- Pd14AuBi in P4/mmm, neutral Bi-on-Pd antisite (site 5 of 5), 32-atom cell: PBEsol DOS within ~0.4 eV of E_F 1.177 states/eV per atom